DFT results

Within r²SCAN, Nb4In2CN (space group P-3m1) is found to have a density of states at the Fermi energy of 0.51 per eV per atom.